DFT results

* VPtTe4 [P2/m], -1% biaxial strain in the (001) plane: PBE+D3(BJ) maximum distance from V to its first-shell neighbors 2.709 angstrom, strain perpendicular to the (001) plane 1.101 %